Computed values

Crystal & Symmetry & Case & Method & Remark & Result & experiment \\
\hline
ZrY3N4 & C2/m, no. 12 & - & DFT (r2SCAN) & - & electron-phonon resistivity at 300 K 17.4 uOhm cm & - \\
Bi2O2Te & I4/mmm, no. 139 & (112) slab & r2SCAN+rVV10 & - & IP 4.75 eV & - \\
Hg3K2Ge2Se8 & Aea2, no. 41 & - & HSE06, on the structure from r2SCAN, of the electrons alone, at long wavelengths & - & n_HSE06 2.358; HSE06 birefringence 0.246 & - \\
NbTaC2 & R-3m, no. 166 & - & DFT-PBEsol & - & minimum eigenvalue of the electron-phonon resistivity tensor ρ_e-ph at 300 K 16.72 uOhm cm; ρ_max/ρ_min over crystal directions 1.11; phonon-limited electrical resistivity at 77 K from the Ziman formula 2.11 uOhm cm; relative temperature coefficient of the electron-phonon resistivity, d(ln ρ)/dT, at 300 K 0.413 % per K; electron mean free time in the Drude model at 300 K 5.4 fs; DFT-PBEsol intraband plasma frequency 7.27 eV & - \\
Nb2Sr2O7 & C2/m, no. 12 & (132) slab & DFT (r2SCAN) & - & E_surf 0.75 J m-2 & - \\
PtPdBa6 & P-31c, no. 163 & - & DFT (r2SCAN) & the magnetic order is undecided & maximum magnetic moment on an individual atom 0.02 μB; volume magnetization μ_0M 0.02 T; abs((N_↑ − N_↓)/(N_↑ + N_↓)) at E_F 10 % & - \\
SiSe & Pmna, no. 53 & (010) slab & r2SCAN+rVV10 & - & IP 4.93 eV & - \\
Cr5ZnSe8 & C2/m, no. 12 & - & DFT (r2SCAN) & - & compression modulus 68 GPa & - \\
zircon-type VLuO4 & - & - & strained cells' stresses (r2SCAN) & - & longitudinal modulus C_L as entered in AMSET 229 GPa & - \\
TaAuMg2O6 & P2_1/m, no. 11 & (11-1) slab & DFT (r2SCAN) & perhaps lowered by a distortion & E_surf 1.02 J m-2 & - \\
K4(C4H4O6)2·H2O & C2, no. 5 & - & r2SCAN+rVV10 & - & calculated bandgap energy 5.00 eV & - \\
GaKPH & P3m1, no. 156 & - & r2SCAN+rVV10, harmonic & - & lowest zone-center optical phonon frequency from r2SCAN (imaginary modes shown as negative) 116 cm⁻¹; r2SCAN wavenumber of the highest optical mode at Γ excluding the non-analytical term 1636 cm⁻¹; lowest r2SCAN phonon frequency at zone-boundary points q = G/2 (negative if imaginary) 61 cm⁻¹; most negative vibrational frequency with the r2SCAN meta-GGA (0 if all frequencies are real) 0 cm⁻¹; ω_max (r2SCAN) 1714 cm⁻¹; mean phonon wavenumber at the r²SCAN level 404 cm⁻¹ & - \\
FeZrSbO6 & P21/c & - & derived from Berry phases for the Born charges (r2SCAN) & - & largest principal Born effective charge of Zr 6.22 e & - \\
GaS & R3m, no. 160 & - & DFT (r2SCAN) & - & effective mass of electrons 0.45 m_0 & - \\
KTiNbO5 & Pnma & - & r2SCAN+rVV10 & - & compression modulus 81 GPa & - \\
Zn2CaO3 & Cmc2_1, no. 36 & - & Boltzmann equation in r2SCAN & - & off-diagonal share of the lattice thermal conductivity at 300 K from r2SCAN Boltzmann transport 4.11 %; r2SCAN Boltzmann-transport lattice thermal conductivity anisotropy (highest/lowest direction) at 300 K 1.48; smallest eigenvalue of the κ_L tensor at 300 K (r2SCAN-BTE) 7.25 W/m·K; mean phonon Γ/ω at 300 K (r2SCAN BTE) 2.09 %; BTE-calculated mean phonon thermal conductivity κ_ph at 300 K using the r²SCAN functional 8.86 W/m·K & - \\
Ti2ScN3 & P-3m1, no. 164 & - & isotropic Eliashberg theory in r2SCAN & - & isotropic Eliashberg T_c (r2SCAN) 4.9 K & - \\
Mn3Mg8O11 & R-3m, no. 166 & - & r2SCAN+U, with HSE06's ε∞ & - & highest optical phonon frequency for q → 0 including the nonanalytic term 697 cm⁻¹; inverse effective dielectric constant (1/ε_∞ − 1/ε_0) 0.216 & - \\
Pd6KSe2 & R-3m, no. 166 & - & DFT (r2SCAN) & - & mass per unit volume 6.74 g/cc; decomposition energy (negative if stable) 323 meV atom⁻¹; E_coh 3.47 eV atom⁻¹; total density of states (TDOS) at E_F 0.71 per eV per atom & - \\
Bi2Te3 & R-3m & - & r2SCAN+rVV10 & - & κ_L along a at 300 K (BTE, r2SCAN) 2.21 W/m·K; κ_lat,b (300 K, BTE, r2SCAN) 2.21 W/m·K; κ_L along c at 300 K (r2SCAN-BTE) 0.75 W/m·K; phonon mean free path at 50% cumulative lattice thermal conductivity at 300 K (BTE, r2SCAN) 24.0 nm; κ_L (avg., isotopically pure, 300 K, r2SCAN-BTE) 1.73 W/m·K; 4-phonon to total scattering rate ratio for heat-carrying modes (phonon BTE, r2SCAN, 300 K) 8.9 % & thermal conductivity 2 W/(m K) (single crystal, 2.3e+19 carriers per cm³, in the basal plane, 300 K, n-type), thermal conductivity 1.29 W/(m K) (single crystal, along c) \\
InNaSe2 & Fd-3m, no. 227 & - & r2SCAN+rVV10 & - & lowest optical phonon frequency 52 cm⁻¹; highest optical phonon frequency for q → 0 including the nonanalytic term 221 cm⁻¹ & - \\
NbO5P & Cc, no. 9 & - & DFT (r2SCAN) & - & compression modulus 67 GPa & - \\
In4Co2Sc3 & P-6, no. 174 & - & DFT-PBEsol & the magnetic order is undecided & total magnetic moment per atom 0.00 μB per atom & - \\
SrCa3O4 & Pm-3m & - & DFT (r2SCAN) & - & κ_L along a at 300 K (BTE, r2SCAN) 10.97 W/m·K; κ_lat,b (300 K, BTE, r2SCAN) 10.97 W/m·K; κ_L along c at 300 K (r2SCAN-BTE) 10.97 W/m·K; phonon mean free path at 50% cumulative lattice thermal conductivity at 300 K (BTE, r2SCAN) 71.3 nm; κ_L (avg., isotopically pure, 300 K, r2SCAN-BTE) 11.05 W/m·K; 4-phonon to total scattering rate ratio for heat-carrying modes (phonon BTE, r2SCAN, 300 K) 9.3 % & - \\
InGaS3 & Cmc21 & - & HSE06, on the structure from r2SCAN+rVV10 & - & HSE06 electronic dielectric constant 5.71 & - \\
Ta2SrBa3O9 & P6_3/mmc, no. 194 & - & r2SCAN with the gap of HSE06, with independent particles & - & max. principal RI (λ = 633 nm) 1.96 & - \\
GdAl2 & Fd-3m & (211) surface & DFT (r2SCAN) & - & E_surf 1.37 J m-2 & - \\
Al3PtMg3Ge2 & P-62m, no. 189 & - & DFT (r2SCAN) & - & total magnetic moment per atom 0.00 μB per atom & - \\
ZrNiCuZn & F-43m & - & DFT (r2SCAN) & - & modulus of elasticity in shear 32 GPa; Young's modulus E 89 GPa & - \\
Bi2Pb2O2S3 & C2/m, no. 12 & - & AMSET without the carriers' screening of phonons (r2SCAN's bands fitted to HSE06's, with spin-orbit coupling) & - & n-type carrier mobility at 900 K computed with AMSET 11 cm2/V·s; maximum n-type power factor at 900 K (AMSET) 9.9 μW/(cm K²); S (AMSET, n_e = 10¹⁹ cm⁻³, T = 900 K) -405 uV/K; peak dimensionless figure of merit for electron carriers at 900 K with an assumed phonon thermal conductivity κ_ph 0.57; AMSET electron mobility along the second-best axis at 900 K 8 cm2/V·s; electron POP scattering rate at 900 K (undoped crystal) 318.0 per ps & - \\
CsV3O8 & P21/m & - & hybrid DFT (HSE06) & - & calculated bandgap energy 3.47 eV & - \\
Nb2ZrZnO8 & P2, no. 3 & - & hybrid DFT (HSE06) & - & lattice thermal conductivity along the most conductive direction at 300 K from the Boltzmann transport equation with HSE06 4.48 W/m·K & - \\